DFT results

1. low-cristobalite SiO2(101) carrying 4.9 single (Q³) SiOH groups per 100 Å², reaction O-H* + AsCl3 → O-AsCl2* + HCl (first ligand exchange), periodic cell with a 1.63 nm² cross section: HSE06-D3(BJ)//r2SCAN+rVV10 with a ωB97M-V cluster correction (remark: r2SCAN+rVV10 missed its lab check on barriers) activation energy from the adsorbed state 0.99 eV, transition-state energy relative to the separated reactants 0.36 eV, activation barrier for the reverse reaction, starting from the adsorbed products 0.65 eV, overall ΔE‡ including the desorption step (greatest rise from any state to any that follows it) 0.99 eV